Calculated properties

compound & symmetry & system & experiment & method & result \\
\hline
Ga$_{2}$GeO$_{5}$ & Pnnm & - & density = 4.98 g/cm³ & r²SCAN+U & density 4.94 g/cm³ \\
Ti$_{3}$Ru$_{2}$Ir$_{3}$Si$_{2}$O$_{20}$ & Cmmm & - & - & r²SCAN+U & density 7.21 g/cm³; energy above competing phases 72 meV/atom; states at Fermi level 0.17 per eV per atom \\
SrNbWO6 & Pnma & - & - & r²SCAN & density 6.33 g/cm³; energy above competing phases 54 meV/atom; cohesive energy 6.52 eV/atom; states at Fermi level 0.12 per eV per atom \\
Hf3W2Tc4Zn & P4mm & - & - & r²SCAN & density 13.79 g/cm³; energy above competing phases 55 meV/atom; cohesive energy 6.48 eV/atom; states at Fermi level 0.26 per eV per atom \\
NaCl-type BaSe & - & - & density = 5.02 g/cm³ (cubic, 298 K), cohesive energy = 186 kcal/mol (six-coordinate structure) & r²SCAN & density 4.89 g/cm³; cohesive energy 4.67 eV/atom \\
YC & Cmcm & - & - & r²SCAN+rVV10 & density 4.67 g/cm³; energy above competing phases 96 meV/atom; cohesive energy 6.41 eV/atom; states at Fermi level 0.17 per eV per atom \\
SrAgAuGe & Pmm2 & - & - & r²SCAN & density 8.31 g/cm³; energy above competing phases 14 meV/atom; cohesive energy 3.54 eV/atom; states at Fermi level 0.42 per eV per atom \\
W$_{2}$S$_{5}$ & Amm2 & - & - & r²SCAN+rVV10 & density 6.26 g/cm³; energy above competing phases 174 meV/atom; cohesive energy 5.21 eV/atom; states at Fermi level 0.20 per eV per atom \\
AuSbTe$_{3}$ & P$\bar{1}$ & - & - & r²SCAN+rVV10 & density 8.07 g/cm³; energy above competing phases 24 meV/atom; cohesive energy 2.90 eV/atom; states at Fermi level 0.25 per eV per atom \\
AlSnTaO$_{6}$ & Pnc2 & - & - & r²SCAN+rVV10 & density 7.34 g/cm³; energy above competing phases 42 meV/atom; cohesive energy 6.41 eV/atom \\
CdAlSbSe & R3m & - & - & r²SCAN+rVV10 & density 4.93 g/cm³; energy above competing phases -15 meV/atom; cohesive energy 3.16 eV/atom \\
Pd$_{3}$Te$_{2}$ & Cmcm & - & density = 9.87 g/cm³ (Rh3Te2 type, X-ray density, X-ray diffraction) & r²SCAN & density 9.62 g/cm³; energy above competing phases 63 meV/atom; cohesive energy 3.70 eV/atom; states at Fermi level 0.52 per eV per atom \\
Sc$_{3}$Se$_{3}$S & Cm & - & - & r²SCAN+rVV10 & density 4.40 g/cm³; energy above competing phases 8 meV/atom; cohesive energy 5.44 eV/atom; states at Fermi level 0.33 per eV per atom \\
MnFeSi5 & Cmcm & - & - & r²SCAN & density 4.56 g/cm³; energy above competing phases 66 meV/atom; cohesive energy 4.62 eV/atom; states at Fermi level 0.27 per eV per atom \\
Y3RuSb4 & Pmc21 & - & - & r²SCAN+rVV10 & density 6.68 g/cm³; energy above competing phases 62 meV/atom; cohesive energy 4.91 eV/atom; states at Fermi level 0.25 per eV per atom \\
MoSe & C2/m & - & - & r²SCAN & density 7.13 g/cm³; energy above competing phases 46 meV/atom; cohesive energy 4.59 eV/atom; states at Fermi level 0.08 per eV per atom \\
Zr$_{2}$AgB$_{3}$ & P$\bar{3}$m1 & - & - & r²SCAN & density 7.03 g/cm³; energy above competing phases 42 meV/atom; cohesive energy 6.25 eV/atom; states at Fermi level 0.34 per eV per atom \\
BaGe2O4 & P-1 & - & - & r²SCAN & density 4.91 g/cm³; energy above competing phases 30 meV/atom; cohesive energy 5.18 eV/atom \\
Ca$_{5}$Bi$_{6}$NiO$_{12}$Cl$_{6}$ & Amm2 & nonmagnetic calculation & - & r²SCAN+rVV10 & density 5.91 g/cm³; cohesive energy 4.55 eV/atom \\
CrIrSi$_{2}$ & P2$_{1}$/m & - & - & r²SCAN & density 9.09 g/cm³; energy above competing phases 131 meV/atom; cohesive energy 5.40 eV/atom; states at Fermi level 0.29 per eV per atom \\
ZnAl$_{2}$SnO$_{6}$ & C2/m & - & - & r²SCAN+rVV10 & density 5.37 g/cm³; energy above competing phases 92 meV/atom; cohesive energy 5.53 eV/atom \\
Mn$_{3}$Rh$_{4}$Ge & Im$\bar{3}$m & - & - & r²SCAN+rVV10 & density 9.84 g/cm³; energy above competing phases 15 meV/atom; cohesive energy 5.24 eV/atom; states at Fermi level 0.50 per eV per atom \\
Sr$_{3}$Y$_{2}$Si$_{3}$ & C2/c & - & - & r²SCAN & density 3.37 g/cm³; energy above competing phases 60 meV/atom; cohesive energy 4.02 eV/atom; states at Fermi level 0.40 per eV per atom \\
MgZrTe$_{3}$ & C2/m & - & - & r²SCAN+rVV10 & density 5.07 g/cm³; cohesive energy 3.97 eV/atom \\